{"compound": "Ga5AlN6", "space_group": "C222", "system": "neutral vacancy on the gallium sublattice (site 1 of 3), 24-atom cell, μi = μi(pure element)", "method": "PBEsol+D3", "remark": "doubtful: it includes the strain energy of another functional's geometry", "ΔEf [eV]": 7.14}
{"compound": "Ta5Fe", "space_group": "P4/mmm", "system": "(101) facet, 6.0 Å thick layer", "method": "r2SCAN+rVV10", "remark": "doubtful: it includes the strain energy of another functional's geometry", "surface energy γ [J/m^2]": 3.27}
{"compound": "Ca3MgNb2N6", "space_group": "P1", "method": "SevenNet-0 (machine-learned potential)", "S-wave velocity of the polycrystalline material [km/s]": 3.211, "ΘD (elastic) [K]": 435.5}
{"compound": "Pt8Pd", "system": "slab cut parallel to the (110) plane, thickness ≈ 12 Å, indexed as {100} in the underlying cubic cell, Ni substituted for the outermost Pt", "method": "DFT (PBEsol)", "near-Fermi-level density of states (DOS, window half-width ≈ 0.2 eV) [states/eV per atom]": 1.625, "near-EF spin polarization [%]": -38.45, "largest single-site spin moment (m_max) [μB]": 0.934}